clean Si(111)-2×2 with adatoms, band of the umbrella of CH3 bonded to Si (one mode per cell) at the reacting site after the step SiH3CH3(g) → SiH2CH3* + H* (at an adatom and the nearest rest atom (bare Si and bare Si)), cell area 1.5 nm²
functional: PBEsol
remark: not checked against measurements; the product may have lower forms; rough, from few k-points
infrared intensity (per cell, summed over both in-plane directions): 0.4 km/mol